Computed values

AsHf2Zr2 (P-3m1) was studied in BLYP (remark: without LO-TO splitting), where its highest zone-center phonon frequency equals 231 cm⁻¹.

GaNiRhZr (F-43m) was studied in MACE-MPA-0 (machine-learned potential) (remark: without LO-TO splitting), where its highest zone-center phonon frequency equals 198 cm⁻¹.